When ordered HfS₁.₅Se₀.₅ (P3m1) is calculated with PBE+D3(BJ), the a-axis length is 3.633 angstrom and the lattice parameter c is 11.66 angstrom.
We ran optB86b-vdW on a (112̄0)-oriented CoCuAl₃ surface (P3m1) (4.0 Å thick film) and found that its average DOS within approximately ±0.2 eV of the Fermi level is 0.791 states/eV per atom.
We ran DFT-r2SCAN on the (11-20) surface of Al4P2AsSb (R3m) (6.1 Å film) and found that its E_vac − E_CBM is 5.0 eV.
We ran PET-MAD-S 1.6 (machine-learned potential) on a neutral Mg_{Cd} center in Ca₂MgCdN₂I₂ (Cmm2) (32 atoms per supercell, pure elements as reference) and found that its E_f is -1.3 eV.
We ran DFT-PBEsol on a Sc_{Zr} center (site 2 of 3) in HfZr₅N₆ (P1̄) (on 1 of 10 sublattice sites) and found that its energy of substitution is -0.5 eV.
When a sheet of beta-GaS (P63/mmc) (2 layers) is calculated with DFT (LDA), the E_vac − E_CBM is 4.0 eV.
We ran DFT-r2SCAN on a (112̄0)-oriented CaZnO₂ surface (R3̄m) (8.0 Å thick film) and found that its nearest-neighbor distance averaged over all atoms is 2.136 angstrom, its vertical distance between the film's topmost and bottommost nuclei is 6.737 angstrom and its closest atom–atom distance is 1.995 angstrom.
When a neutral Vac_{Si} center (site 4 of 7) in VW₄Ge₃Si₇ (Cm) (30 atoms per supercell, pure elements as reference) is calculated with PET-OMat-S (machine-learned potential), the E_f is 2.4 eV.
When a sheet of ReAg₂Cl₆ (R3̄) (number of layers: 2) is calculated with SCAN, the ionization potential is 6.7 eV.
When Zn substituting for Co (site 3 of 3) in Fe6Co5Ni (Pmmm) (20% Zn) is calculated with DFT-PBE, the a-axis length is 2.882 angstrom, the unit-cell edge length b is 5.683 angstrom, the lattice parameter c is 8.591 angstrom, the ⟨d⟩ from the doped site to its 8 NNs is 2.535 angstrom and the volumetric strain based on volume per atom is 1.780 %.
We ran DFT (LDA) on a P_{S} center (site 1 of 3) in a sheet of HfZrS₃Se (5.56% P substitution) (remark: doubtful: the k-mesh, or the interpolation on it, may be too coarse) and found that its E_vac − EF is 6.3 eV.
We ran DFT-PBE on a (010)-oriented ordered Ga₀.₅Al₀.₅As surface (Cm) (10.1 Å thick film) (remark: doubtful: it includes the strain energy of another functional's geometry) and found that its surface energy γ is 0.6 J m⁻².
We ran DFT-PBE on In₈P₆AsSb (Cm) and found that its atomic volume is 28 Å³/atom.
We ran PET-OMat-S (machine-learned potential) on a Ti_{Sc} center in YScInN₃ (P3m1) (on 1 of 4 sublattice sites) and found that its energy of substitution is 1.2 eV.
When Ta₂GaC MAX phase is calculated with DFT-PBE, the average DOS within approximately ±0.4 eV of the Fermi level is 0.346 states/eV per atom.
When a Ge_{C} center (next to 2 Nb and 4 Ta) in TaNbCN (Pmm2) (on 1 of 8 sublattice sites) is calculated with DFT-r2SCAN, the a-axis length is 2.889 angstrom, the unit-cell edge length b is 3.045 angstrom, the lattice parameter c is 10.52 angstrom, the ⟨d⟩ from the doped site to its 6 NNs is 2.434 angstrom and the volumetric strain based on volume per atom is 3.828 %.
We ran DFT-PBEsol on ordered InSe₀.₅S₀.₅ (Pmn2₁) and found that its a-axis length is 4.036 angstrom, its unit-cell edge length b is 10.87 angstrom and its lattice parameter c is 4.424 angstrom.
We ran DFT-PBEsol on InAlSO2 (P1) and found that its mass density is 4.222 g/cm^3, its nearest-neighbor distance averaged over all atoms is 1.976 angstrom, its a-axis length is 5.225 angstrom, its unit-cell edge length b is 5.486 angstrom, its lattice parameter c is 6.415 angstrom and its average bond length from O to its 2 closest atoms is 1.859 angstrom.
When Hf substituting for Y in C14 YOs2 (P63/mmc) (25% Hf) is calculated with DFT-r2SCAN, the average DOS within approximately ±0.4 eV of the Fermi level is 0.870 states/eV per atom.
We ran DFT-PBEsol on a Mg_{Li} center in NaLiTa₂O₆ (R3) (on 1 of 4 sublattice sites) (remark: doubtful) and found that its energy of substitution is 0.1 eV.
When YCu₂Er (Fm3̄m) is calculated with DFT-r2SCAN, the average DOS within approximately ±0.2 eV of the Fermi level is 0.819 states/eV per atom, the avg. Fermi velocity vF is 3.112 10⁵ m/s, the DOS spin polarization near EF is -34.47 % and the largest atomic spin magnetic moment is 2.880 Bohr magnetons.
We ran DFT-r2SCAN on CoAg₃ (Pm3̄m) (remark: not the ground state; doubtful: it includes the strain energy of another functional's geometry) and found that its mixing energy relative to Ag and Co in the Fm3̄m structure is 448.3 meV/atom.
When La substituting for Y in YRh2 (Fd-3m) (25% La) is calculated with DFT-PBE, the average DOS within approximately ±0.4 eV of the Fermi level is 0.734 states/eV per atom.
When the (11-20) surface of CdZnSeTe (R3m) (6.6 Å film) is calculated with SevenNet-l3i5 (machine-learned potential), the surface energy γ is 0.3 J m⁻².